HSE06-D3//r2SCAN+rVV10 run on HfCp2Me2 adsorbed on dried amorphous SiO2, with strained, exposed Si and 1.4 free OH per nm², not dissociated, surface concentration 0.69E14 cm-2 (remark: the same calculation in r2SCAN+rVV10 missed its lab check; one small patch, and a learned potential made the glass; the surface is metastable, as it has a lower form; at best metastable, as a reacted form is lower in r2SCAN+rVV10) finished: E_ads (negative for stable adsorption) = -1.44 eV